r2SCAN and r2SCAN+rVV10 run on GeTaF7 (space group P21) (remark: signs depend on the cell's orientation) finished: 22 component of the linear electro-optic tensor r = 8.06 pm/V, 32 component of the linear electro-optic tensor r = -3.86 pm/V, 12 component of the linear electro-optic tensor r = -1.94 pm/V, 63 component of the linear electro-optic tensor r = -1.24 pm/V, 61 component of the linear electro-optic tensor r = -1.23 pm/V, 52 component of the linear electro-optic tensor r = -1.00 pm/V